At the HSE level, orthorhombic Be2 Mn1 Te3 (No. 44) shows a calculated band gap of 2.47 eV.

At the phonons alone in PBEsol, at 300 K level, hexagonal Al9 Co2 Sr1 (No. 191) shows a mean free path of electrons at 300 K of 25.7 nm.

At the r²SCAN level, the hexagonal Al1 Ga1 Y1 (11-20) surface (No. 194) shows a surface energy of 1.36 J/m2.

At the r²SCAN+rVV10 level, the orthorhombic Cu3 P1 S2 Se2 (110) surface (No. 31) shows a surface energy of 0.36 J/m2.

According to r²SCAN, Y4Zn3Ga (R-3m) has a root-mean-square Fermi velocity of 3.55 10⁵ m/s, a plasma frequency along a of 3.59 eV, a plasma frequency along b of 3.59 eV and a plasma frequency along c of 3.50 eV.

At the r²SCAN level, cubic Fe1 Ru1 Ti2 (No. 225) shows a magnetic moment of 0.00 μB/atom.

At the r²SCAN+rVV10 level, orthorhombic Ba1 O6 Te2 (No. 63) shows a magnetic moment of 0.00 μB/atom.

According to r²SCAN with the gap of HSE06, with independent particles, tetragonal Ag3 Br4 O1 Y1 (No. 129) has a film's extinction coefficient k at 193 nm of 1.14 and a film's refractive index n at 193 nm of 2.11.

According to r²SCAN, TiZnAl6 (P4/mmm) has a density of 3.64 g/cm³, an energy above competing phases of 70 meV/atom, a cohesive energy of 3.61 eV/atom and a states at Fermi level of 0.48 per eV per atom.

According to r²SCAN, the (01-12) surface of Au5Sn (R32) has a work function of 4.89 eV.

According to HSE06 without spin-orbit coupling, over all directions, orthorhombic Sb2Se3 (Pnma) (carriers: electrons) has an electron effective mass of 0.38 m_e. In experiments on it, the electron mass is 2.2 m_e.

According to r²SCAN, tetragonal Ca2 Na7 Pd1 (No. 123) has a formation energy of -0.14 eV/atom.

At the r²SCAN level, the monoclinic Be2 Ge1 O4 (010) surface (No. 7) shows an ionization potential of 7.35 eV.

At the r²SCAN level, the orthorhombic Ga1 N1 O2 Zn2 (010) surface (No. 36) shows a surface energy of 1.29 J/m2.

According to r²SCAN+rVV10, monoclinic Na2 Se3 Ti1 (No. 12) has a formation energy of -1.36 eV/atom.

According to r²SCAN, Al4Ge3O12 (C2/m) has a shear modulus of 115 GPa and a Young's modulus of 292 GPa.

According to HSE06, on the structure from r²SCAN+D4, of the electrons alone, at long wavelengths, ZrI2 (P63/mmc) has a birefringence in HSE06 of 1.491 and a refractive index in HSE06 of 3.322.

According to r²SCAN, tetragonal Ba3 Ir1 La1 (No. 123) has a mean ε2 of the transitions between bands from 800 to 2500 nm of 27.4, a mean absorption of a small sphere in water from 700 to 1350 nm of 7.8 μm² per μm³ and a mean absorption of a small sphere in water from 400 to 700 nm of 25.3 μm² per μm³.

According to r²SCAN+rVV10, the (102) surface of InAlSb2 (I-42d) has a surface energy of 0.65 J/m2.

According to r²SCAN+rVV10, the monoclinic Li1 Mg2 P1 Sb1 (101) surface (No. 4) has an ionization potential of 3.72 eV.

At the HSE06+D3 level, orthorhombic B1 H2 N1 O1 (No. 19) shows a calculated least direct gap of 5.67 eV, a density of 1.55 g/cm³ and an energy above competing phases of 78 meV/atom.

According to linear response in r²SCAN, Ti2InN (P63/mmc) (spin-orbit: if heavy) has an electron-phonon coupling λ in r2SCAN, with any correction for spin-orbit coupling of 0.44.

According to r²SCAN, the tetragonal Ag2 Ge1 S4 Zn1 (110) surface (No. 121) has an ionization potential of 6.17 eV.

According to r²SCAN+DMFT at 600 K with a fixed double counting, monoclinic As4 Co1 Ni1 (No. 14) (double counting: fixed, bands: r2scan, kelvin: 600) has a resistivity's change with a tenth of the assumed scattering rate of 88 %.